DFT results

r²SCAN+rVV10 predicts that an N atom (bonded to 2 C and Hf; N-C 1.36 to 1.46 Å, N-Hf 2.18 Å; one of 2 alike) of intact adsorbed HfCp(NMe2)3 on Ir(111), with a quarter layer of O in fcc hollows (2×2) (coverage 0.98 per nm²) has a perpendicular height above the outermost heavy atom of the adsorbate-free substrate of 2.3 Å.